Calculated properties

| crystal | space group | system | theory | electron affinity [eV] | experiment |
|---|---|---|---|---|---|
| GaAl2P2As | No. 44 | (010)-oriented surface, 7.8 Å film | DFT-LDA | 4.47 | - |
| rock-salt lead(II) sulfide | - | (001)-oriented surface, 11.8 Å film | GGA-PBE | 3.11 | PbS (Fm-3m): electron affinity 4.6 eV (300 K) |